{"formula": "monoclinic Br5Ca2CdI", "sg": "Cm", "case": "uniaxially strained by +2.4% along [010]", "xc": "PET-OMAD-S+D3(BJ) (machine-learned potential)", "remark": "without LO-TO splitting", "highest phonon wavenumber at q = 0 (without LO–TO splitting) [cm⁻¹]": 235}
{"formula": "triclinic ordered Sr0.5Ca0.5Sb2", "sg": "P-1", "case": "+1% biaxial strain parallel to (001), zero out-of-plane strain", "xc": "PBEsol", "lowest zone-center optical phonon frequency (negative if imaginary) [cm⁻¹]": 36.79}
{"formula": "monoclinic In2SSe5Y2", "sg": "Cm", "case": "uniaxially strained by -4.5% along [001]", "xc": "vdW-DF3-opt2", "average volume per atom [Å³/atom]": 27.6}
{"formula": "tetragonal ordered Sr0.25Ca0.75S", "sg": "P4/mmm", "case": "+1.5% axial strain along [110] at fixed cross-section", "xc": "BEEF-vdW", "strain energy [meV atom⁻¹]": 1.701, "uniaxial stress (tension positive) [GPa]": 1.543}
{"formula": "rhombohedral CaO6Sc2Sn", "sg": "R3", "case": "lattice parameters set to CaY2SnO6 values", "xc": "r2SCAN+D3(BJ)", "static dielectric constant ε0": 21.4}
{"formula": "trigonal Ga2Ge2La", "sg": "P-3m1", "xc": "MACE-MPA-0 (machine-learned potential)", "lowest zone-center optical phonon frequency (negative if imaginary) [cm⁻¹]": 57.38}
{"formula": "rhombohedral CsF6Fe", "sg": "R-3m", "xc": "HISS", "elastic stiffness constant C33 [GPa]": 26.10, "elastic stiffness constant C44 [GPa]": 3.22, "maximum spin magnetic moment on a single atom [Bohr magnetons]": 2.669, "ν_VRH": 0.313, "longitudinal acoustic velocity (polycrystalline average) [km/s]": 2.344, "polycrystalline shear wave velocity [km/s]": 1.222}
{"formula": "monoclinic O4ScY7", "sg": "C2", "xc": "HSE06", "E_form [eV per atom]": -1.96}